## amorphous In-Ga-Zn-O (In:Ga:Zn = 2:2:1), O atom (of a hydroxyl; neighbours Ga at 1.86 Å (which has 4 O), Ga at 1.92 Å (6 O); H at 0.996 Å; 1.0 Å from the defect) at interstitial H (charge +1; as a hydroxyl; nearest metals Ga at 2.3 Å, Ga at 2.4 Å, Ga at 2.6 Å, Zn at 2.7 Å and In at 2.7 Å)
r2SCAN with a full core hole results
remark: such values missed their lab check; a learned potential made the glass
E_onset(with defect) − E_onset(without defect) for the same atom's O K-edge absorption: 1.69 eV
change in oxygen K-edge X-ray absorption centroid energy from that of the same atom without the defect: 1.29 eV

## a-InGaZnO₄ cooled at a rate of 270 × 10¹² K/s, O atom (of a hydroxyl; neighbours Ga at 1.87 Å (which has 4 O), In at 2.26 Å (6 O); H at 0.983 Å; 0.98 Å from the defect) at interstitial H (charge +1; as a hydroxyl; nearest metals Ga at 2.4 Å, Ga at 2.6 Å, In at 2.7 Å, In at 2.8 Å and Ga at 2.9 Å)
r2SCAN with half a core hole results
remark: such values missed their lab check; a learned potential made the glass
E_onset(with defect) − E_onset(without defect) for the same atom's O K-edge absorption: 2.22 eV
change in oxygen K-edge X-ray absorption centroid energy from that of the same atom without the defect: 1.49 eV

## amorphous In-Ga-Zn-O (In:Ga:Zn = 1:3:2), O atom (neighbours Ga at 1.88 Å (which has 4 O), Ga at 1.90 Å (4 O), Ga at 1.99 Å (5 O); 3.3 Å from the defect) at an O vacancy (charge +2; the missing O was bonded to 1 In, 1 Ga and 1 Zn; nearest metals Zn at 2.4 Å, In at 2.5 Å, Ga at 2.8 Å, Zn at 3.1 Å and Zn at 3.3 Å)
r2SCAN with half a core hole results
remark: such values missed their lab check; a learned potential made the glass
E_onset(with defect) − E_onset(without defect) for the same atom's O K-edge absorption: 0.74 eV
change in oxygen K-edge X-ray absorption centroid energy from that of the same atom without the defect: 0.47 eV

## amorphous In-Ga-Zn-O (In:Ga:Zn = 10:1:1), O atom (neighbours Zn at 1.99 Å (which has 4 O), Zn at 2.07 Å (5 O), In at 2.13 Å (4 O), In at 2.16 Å (4 O); 2.43 Å from the defect) at an O vacancy (charge 0; the missing O was bonded to 4 In; nearest metals In at 2.0 Å, In at 2.0 Å, In at 2.5 Å, In at 3.0 Å and Zn at 3.4 Å)
r2SCAN with a full core hole results
remark: such values missed their lab check; a learned potential made the glass; it may ionize in a larger cell
E_onset(with defect) − E_onset(without defect) for the same atom's O K-edge absorption: -0.30 eV
change in oxygen K-edge X-ray absorption centroid energy from that of the same atom without the defect: -0.60 eV

## a-In-Ga-O (cation ratio In:Ga = 3:1), O atom (of a hydroxyl; neighbours Ga at 2.12 Å (which has 5 O), In at 2.23 Å (5 O), In at 2.25 Å (5 O); H at 0.989 Å; 0.99 Å from the defect) at interstitial H (charge +1; as a hydroxyl; nearest metals In at 2.4 Å, Ga at 2.6 Å, In at 2.7 Å, In at 2.9 Å and Ga at 3.2 Å)
LAK with a full core hole on r2SCAN geometries results
remark: such values missed their lab check; a learned potential made the glass
E_onset(with defect) − E_onset(without defect) for the same atom's O K-edge absorption: 2.12 eV
change in oxygen K-edge X-ray absorption centroid energy from that of the same atom without the defect: 0.82 eV

## amorphous In-Ga-Zn-O (In:Ga:Zn = 1:2:1), O atom (of a hydroxyl; neighbours Ga at 1.85 Å (which has 4 O), In at 2.11 Å (6 O); H at 1.003 Å; 1.0 Å from the defect) at interstitial H (charge +1; as a hydroxyl; nearest metals Ga at 2.5 Å, Ga at 2.5 Å, In at 2.6 Å, Ga at 2.9 Å and Ga at 3.3 Å)
r2SCAN with a full core hole results
remark: such values missed their lab check; a learned potential made the glass
E_onset(with defect) − E_onset(without defect) for the same atom's O K-edge absorption: 2.42 eV
change in oxygen K-edge X-ray absorption centroid energy from that of the same atom without the defect: 1.59 eV

## amorphous In-Ga-Zn-O (In:Ga:Zn = 3:1:2), O atom (of a hydroxyl; neighbours Zn at 2.01 Å (which has 5 O), Zn at 2.04 Å (4 O), Zn at 2.08 Å (5 O); H at 1.007 Å; 1.01 Å from the defect) at interstitial H (charge +1; as a hydroxyl; nearest metals Zn at 2.3 Å, Zn at 2.3 Å, Zn at 2.5 Å, In at 2.6 Å and In at 2.7 Å)
r2SCAN with a full core hole results
remark: such values missed their lab check; a learned potential made the glass
E_onset(with defect) − E_onset(without defect) for the same atom's O K-edge absorption: 1.56 eV
change in oxygen K-edge X-ray absorption centroid energy from that of the same atom without the defect: 0.83 eV

## amorphous In-Ga-Zn-O (In:Ga:Zn = 4:2:3), O atom (of a hydroxyl; neighbours In at 2.08 Å (which has 6 O), In at 2.18 Å (5 O), Zn at 2.27 Å (5 O); H at 1.010 Å; 1.01 Å from the defect) at interstitial H (charge +1; as a hydroxyl; nearest metals Zn at 2.5 Å, Zn at 2.5 Å, In at 2.5 Å, Ga at 2.8 Å and Ga at 2.8 Å)
r2SCAN with a full core hole results
remark: such values missed their lab check; a learned potential made the glass
E_onset(with defect) − E_onset(without defect) for the same atom's O K-edge absorption: 1.15 eV
change in oxygen K-edge X-ray absorption centroid energy from that of the same atom without the defect: 1.17 eV